First-principles data

crystal, space group, functional, magnetic moment [μ_B/atom]
TlTaBr5Cl3, P-1, r²SCAN+rVV10, 0.00